Ge4 Mn1 Ni3 Y2 (P-4m2) was studied in r2SCAN, where its net magnetization equals 0.00 μB per atom.
Co1 Pd1 Rh1 (P3m1) was studied in r2SCAN, where its net magnetization equals 1.09 μB per atom.
Within r2SCAN, Ca1 F8 Na2 Nb1 (I-4m2) is found to have a net magnetization of 0.08 μB per atom.
Mn₅(HAsO₄)₂(AsO₄)₂·4H₂O (C2/c) was studied in r2SCAN+U, where its net magnetization equals 0.13 μB per atom.
Within r2SCAN, Ag1 Fe2 Hf3 (P4/mmm) is found to have a net magnetization of 0.00 μB per atom.
Ba2 Na3 Np1 Se6 (C2/m) was studied in r2SCAN+rVV10, where its net magnetization equals 0.00 μB per atom.
Fe1 Rh1 Zr4 (I422) was studied in r2SCAN, where its net magnetization equals 0.37 μB per atom.
Cu1 Fe1 O6 Y2 (P2₁/c) was studied in r2SCAN+U, where its net magnetization equals 0.30 μB per atom.
Within r2SCAN+U, Ni1 O2 Rh1 (Pmmm) is found to have a net magnetization of 0.00 μB per atom.
Within r2SCAN+U, VP4O12 (P21) is found to have a net magnetization of 0.06 μB per atom.
Within r2SCAN, Cr2 Pd1 Pt5 (Pbam) is found to have a net magnetization of 0.00 μB per atom.
Within r2SCAN+U, Tl2AgCeCl6 (P21/c) is found to have a net magnetization of 0.10 μB per atom.